DFT results

Formula & Space group & Case & Theory & Remark & Result \\
\hline
CoNi2Si6 & Immm & - & r2SCAN & - & density of states within about 0.2 eV of the Fermi level 0.118 states/eV per atom \\
CuAu-ordered GaAlN2 & P-4m2 & +1% biaxial strain in the (001) plane & vdW-DF & - & energy relative to the unstrained cell 1.820 meV/atom; mean in-plane stress, positive in tension 2.478 GPa \\
GeSc2Te4 & - & two-dimensional (2D) nanosheet & PBEsol & - & calculated band gap 0.74 eV \\
ClFSn & No. 129 & - & PBEsol & without LO-TO splitting & highest zone-center phonon 281 cm⁻¹ \\
HfSe4Sn & No. 123 & pressure: 4 GPa & r2SCAN & - & density of states within about 0.2 eV of the Fermi level 0.496 states/eV per atom \\
CdGeO6Zn4 & No. 146 & - & WC & - & formation energy -1.48 eV per atom \\
MoTe4W & No. 187 & - & rev-vdW-DF2 & - & volume 25.4 Å³ per atom \\
MnNi2Pt & No. 47 & - & PET-OMat-S (machine-learned potential) & - & bulk modulus 163 GPa \\